formula, space group, system, method, remark, formation energy [eV]
In5AlAs6, Pm, "neutral point defect As_In (site 3 of 5), 24-atom cell, from the pure elements", HSE, doubtful: it includes the strain energy of another functional's geometry, 2.01
CaIrPtSi2, P4/nmm, "neutral point defect Si_i, 30-atom cell, from the pure elements", HSE, doubtful: it includes the strain energy of another functional's geometry, 2.78
Hf4NbC2N3, I4mm, "neutral point defect H_i, 50-atom cell, from the pure elements", r²SCAN, -, 1.40
Ti4C2SbP, P-6m2, "neutral Sb-on-P antisite, 32-atom cell, from the pure elements", AM05, doubtful: it includes the strain energy of another functional's geometry, 1.91
La2AsSe, R-3m, "neutral As vacancy, 28-atom cell, from the pure elements", GGA-PBEsol, -, 3.88
Sr3AuSn3, P-1, "neutral Sn vacancy (next to 2 Sn), 28-atom cell, from the pure elements", SOGGA, doubtful: it includes the strain energy of another functional's geometry, 1.91
HfIrGe, P6_3mc, "neutral point defect V_Hf, 36-atom cell, from the pure elements", r²SCAN, -, 3.35
Ti3Ta2NbRu6, I4/mmm, "neutral point defect V_Ru (next to 2 Nb, 2 Ta and 4 Ti), 24-atom cell, from the pure elements", r²SCAN, -, 1.67
Ca4InSb, P4/mmm, "neutral point defect V_Ca, 24-atom cell, from the pure elements", HSE, doubtful: it includes the strain energy of another functional's geometry, 1.81
Ru3Te8, R-3, "neutral point defect Ru_i, 33-atom cell, Ru-rich", r²SCAN, -, -1.65
Ga6PAs3Sb2, C222, "neutral point defect V_Sb, 24-atom cell, from the pure elements", GGA-PBEsol, doubtful: it relaxed to a cell whose proportions differ from the given one's by over 8%, 2.61
ScRu2Ge2, I4/mmm, "neutral point defect V_Ge, 25-atom cell, from the pure elements", HSE, doubtful: it includes the strain energy of another functional's geometry, 3.09
YScO2, R-3m, "neutral point defect O_i, 28-atom cell, from the pure elements", HSE, doubtful: it includes the strain energy of another functional's geometry, -6.02
CoGa5, I4/mcm, "neutral point defect B_i, 24-atom cell, Co-rich", GGA-PBEsol, -, 1.36
SrPd2GaSi, P4/nmm, "neutral point defect V_Si, 40-atom cell, from the pure elements", MS0, doubtful: it includes the strain energy of another functional's geometry, 1.22
Pb2ZrTiO6, Cm, "neutral point defect V_Zr, 40-atom cell, from the pure elements", r²SCAN, -, 14.64
ScAlN2, P2/m, "neutral point defect V_N (site 3 of 4), 24-atom cell, from the pure elements", r²SCAN, -, 4.10
GdZnAsO, P4/nmm, "neutral point defect As_Gd, 32-atom cell, from the pure elements", HSE, doubtful: it includes the strain energy of another functional's geometry, 6.47
ZnTiF6, P-31c, "neutral point defect V_Ti, 48-atom cell, from the pure elements", AM05, doubtful: it includes the strain energy of another functional's geometry, 20.75
ScRhNi2B, P4/mmm, "neutral O interstitial, 30-atom cell, from the pure elements", r²SCAN, -, -2.98
Sc4Sb3Se, Cmmm, "neutral Sc interstitial, 32-atom cell, from the pure elements", r2SCAN+SOC, doubtful: it includes the strain energy of another functional's geometry, 2.87
PtAgCu6, P4/mmm, "neutral point defect V_Ag, 32-atom cell, from the pure elements", r2SCAN+SOC, -, 1.36
BiSb5Se6Te3, P1, "neutral Te vacancy (next to 1 Bi and 5 Sb), 30-atom cell, from the pure elements", HSE06+D3(BJ), doubtful: it includes the strain energy of another functional's geometry, 1.76
TaMo3SSe7, P3m1, "neutral point defect V_Mo (site 2 of 3), 36-atom cell, from the pure elements", optB88-vdW, doubtful: it includes the strain energy of another functional's geometry, 5.00
Pb7S4Se3, C2/m, "neutral Se-on-Pb antisite (site 4 of 4), 42-atom cell, from the pure elements", PET-OMAD-S (machine-learned potential), -, 2.20
Ba3SiO, Pnma, "neutral point defect Cu_i, 40-atom cell, from the pure elements", BEEF-vdW, doubtful: it includes the strain energy of another functional's geometry, 0.78
Ti5Si, R32, "neutral point defect N_i, 24-atom cell, Ti-rich", LDA, doubtful: it includes the strain energy of another functional's geometry, -3.35
Mo6MnTe6, C2/m, "neutral Te-on-Mo antisite (site 2 of 3), 26-atom cell, from the pure elements", r²SCAN, not the ground state; doubtful: it includes the strain energy of another functional's geometry, 2.91
Mg2MnAu9, P4/mmm, "neutral point defect V_Au (site 1 of 4), 24-atom cell, from the pure elements", PET-OMat-S (machine-learned potential), -, 0.72
Zr3TaTe8, R-3m, "neutral point defect V_Zr, 24-atom cell, from the pure elements", r2SCAN+D3(BJ), -, 4.81
La2Pd4P3, C2, "neutral point defect V_P (6-fold site), 36-atom cell, from the pure elements", r²SCAN, -, 2.90
BaAg2SiSTe3, P1, "neutral Ag vacancy (site 2 of 2), 32-atom cell, from the pure elements", PET-MAD-S 1.6 (machine-learned potential), -, 0.09